{"formula": "NiAg2Cu3Ir", "sg": "Cm", "xc": "MACE-MPA-0 (machine-learned potential)", "shear modulus (Hill average) [GPa]": 41.36, "Young's modulus (Hill average) [GPa]": 112.8, "highest zone-centre vibration of the computed cell [cm⁻¹]": 206.3, "energy of mixing from NiAg2Cu4 and NiAg2Ir4 in the Cm structure [meV/atom]": 57.58, "Poisson's ratio (Hill average)": 0.363, "longitudinal speed of sound in a polycrystal [km/s]": 4.146}
{"formula": "Hf2FePdSb2", "sg": "I-42d", "xc": "r2SCAN", "shear modulus (Hill average) [GPa]": 71.72, "Young's modulus (Hill average) [GPa]": 184.6, "elastic constant C11 [GPa]": 236.2, "elastic constant C12 [GPa]": 100.5, "elastic constant C13 [GPa]": 94.41, "elastic constant C33 [GPa]": 248.5}